Computed values

GaMnNb6 (space group Pm-3) was studied in r²SCAN, where its interband ε2 (0.5 eV) equals 119, its interband ε2 (0.75 eV) equals 82, its interband ε2 (1 eV) equals 76, its interband ε2 (1.25 eV) equals 62, its interband ε2 (1.5 eV) equals 46 and its interband ε2 (2 eV) equals 28.